Simulation summary

## monoclinic WTaGeSi3 (Cm)
PET-MAD-S 1.6 (machine-learned potential) results
enthalpy of formation: -0.24 eV atom⁻¹

## monoclinic Ti3Nb2Cr3N8 (Pm)
r²SCAN results
remark: doubtful: it includes the strain energy of another functional's geometry
enthalpy of formation: -1.28 eV atom⁻¹

## CsB2VO6 (Pmn21)
PBE+U results
enthalpy of formation: -2.62 eV atom⁻¹

## RuPb2TaO6 (Fm-3m)
PBE results
enthalpy of formation: -1.63 eV atom⁻¹

## hexagonal ordered CdS0.5Se0.5 (P63mc)
PBEsol results
enthalpy of formation: -0.58 eV atom⁻¹

## GeZnO2 (P3m1)
revPBE results
enthalpy of formation: -1.00 eV atom⁻¹

## Nb4Hf2C3 (C2/m)
PET-OMAD-S (machine-learned potential) results
enthalpy of formation: -0.59 eV atom⁻¹

## LiPt4Au2Cd (Pmmm)
PET-OMat-S (machine-learned potential) results
enthalpy of formation: -0.18 eV atom⁻¹

## orthorhombic Sn2SiGeS8 (Imm2)
PBEsol results
enthalpy of formation: -0.21 eV atom⁻¹

## LiCuBr2 (Pmn21)
PET-OMAD-S (machine-learned potential) results
enthalpy of formation: -0.97 eV atom⁻¹

## monoclinic PtAg2Cu3 (Cm)
PET-OMAD-S (machine-learned potential) results
enthalpy of formation: 0.04 eV atom⁻¹

## orthorhombic ordered Sn0.5Ge0.5O2 (Pmmm)
MACE-MPA-0 (machine-learned potential) results
enthalpy of formation: -1.73 eV atom⁻¹